DFT results

- monoclinic IGZO (InGaZnO4) (space group No. 10), N-for-O substitution adjacent to a Zn antisite on the Ga site, Ga and Zn ordered in rows, charge +1, spin 1/2, on the O site with 2 Ga and 2 Zn at a mean 1.99 Å, about Cs symmetry, nucleus: In with 5 O at 2.10 to 2.17 Å, 4.1 Å from the atom with the most spin, mean of 2 alike: DD-PBE0 on HSE06 geometries (remark: this charge is never the stable one) e²Qq/h of ¹¹⁵In 270 MHz, integrated spin magnetization in the atom's Voronoi volume 0.001 electrons
- gaseous CrO2(OH), name: hydroxodioxochromium: ωB97M-V//ωB97X-D3(BJ) Cr(3d) character of the attached electron's orbital at the anion's equilibrium geometry 55 %, O(2p) character of the attached electron's orbital at the anion's equilibrium geometry 39 %, fraction of the relaxed anion's excess-electron orbital outside the occupied free-atom shells 6 %, RMS radius of the excess-electron orbital in the relaxed anion 1.3 Å
- Au substituting for Si at the Σ5 (210)[001] symmetric tilt grain boundary in diamond-cubic Si, charge 0, one solute atom per 0.99 nm²: HSE06 (remark: not checked against measurements) min E_seg vs. substitutional solute in bulk Si (E_seg < 0: segregation favored) -0.84 eV
- gas-phase dissociative ionization e⁻ + Sb(OEt)2 → Sb(OEt)⁺ + OEt + 2 e⁻: r²SCAN-D4//ωB97X-D3(BJ) (remark: not checked against measurements; a structure keeps a stray imaginary mode) thermochemical reaction threshold ΔE(0 K) 10.27 eV
- a free-standing (110) film of 8 cation layers cut from tetragonal (P42/nmc) HfO2, indexed on a 3.6 × 3.6 × 5.2 Å cell, with 2 H2O taken up on each face per 26 Å² cell: one-shot HSE06 on r²SCAN+rVV10 orbitals and geometries (remark: this method missed its lab check; it may have no barrier to the lower form; sensitive to the arrangement of H; only metastable; the k-mesh can miss a band edge) ionization energy from the bulk VBM averaged over both surfaces 6.67 eV
- GaN (space group P63mc), interstitial Li at the I2 stacking fault on (0001), charge +1: PBEsol on r²SCAN geometries (remark: not checked against measurements) minimum segregation energy over sites in the planar fault, for the side of the polar fault on which the defect has the lower energy, negative if bound to the fault -0.210 eV
- gas-phase dissociation HfCp2(NH2)2 → HfCp(NH2)2 + Cp: r²SCAN-D4//ωB97X-D3(BJ) (remark: not checked against measurements) 0 K bond dissociation energy 3.74 eV
- a-Si3N4 with 4.3 NH2/nm² and 4.3 NH/nm², reaction Ru(chd)(CO)3 → Ru(chd)(CO)2* + CO (Ru(chd)(CO)3 = tricarbonyl(1,3-cyclohexadiene)ruthenium) at a full inhibitor layer of acetic acid (bound by AcOH + NH2* → C2H3O2* + NH3; 4.3 per nm²), less one molecule per cell,, 1.16 nm² cell, gas at 10 Pa: transition-state theory on rev-vdW-DF2//r²SCAN+rVV10 (remark: not checked against measurements; an unconfirmed saddle; its edge-sharing tetrahedra may be unusually reactive; one patch of a glass that a learned potential made; the slab has a lower form; with estimated vibrations) log₁₀ of the net reaction rate per surface site (s⁻¹) at 150 °C, side reactions ignored -13.8, log₁₀ of the net reaction rate per surface site (s⁻¹) at 250 °C, side reactions ignored -11.2, log₁₀ of the net reaction rate per surface site (s⁻¹) at 350 °C, side reactions ignored -9.5
- rupture of the Si–Cl bond in Si(OH)3-Cl on reaction with F⁻ in aqueous medium, 3 further explicit waters, etchant at 1 mol/L, associative path: ωB97M-V/SMD//B3LYP-D4 (remark: this method missed its lab check) gas-phase electronic contribution to ΔG‡ at 25 °C -135.7 kJ mol⁻¹, implicit-solvent correction to the activation free energy at 25 °C 84.0 kJ mol⁻¹, ZPE part of the Gibbs barrier (25 °C) 15.6 kJ mol⁻¹, thermal enthalpy part of the Gibbs energy barrier at 25 °C -5.3 kJ mol⁻¹, −TΔS‡ at 25 °C 65.5 kJ mol⁻¹
- gaseous O3: ωB97M-V//PBE0-D3(BJ) (remark: spin-contaminated) multiplicity of the lowest-energy spin state 1
- dmap adsorbed on Cu(111), dmap: 1-dimethylamino-2-propoxide: rev-vdW-DF2 shortest O–Cu bond length between adsorbate and surface 2.01 Å, shortest N–Cu bond length between adsorbate and surface 2.29 Å, longest C–C bond in the adsorbed species 1.53 Å, length of the C–O bond in the adsorbed state 1.43 Å, length of the C–N bond in the adsorbed state 1.48 Å
- single Mo adatom on Mo(110) with 25% of the surface-layer atoms replaced by Si: transition-state theory on RPBE with r²SCAN+rVV10's prefactor (remark: not checked against measurements; the added element's arrangement is assumed) site-to-site jump frequency per path along the easiest direction at 25 °C 0.069 s⁻¹, site-to-site jump frequency per path along the easiest direction at 100 °C 40 s⁻¹, site-to-site jump frequency per path along the easiest direction at 250 °C 56000 s⁻¹, site-to-site jump frequency per path along the easiest direction at 400 °C 3.1e+06 s⁻¹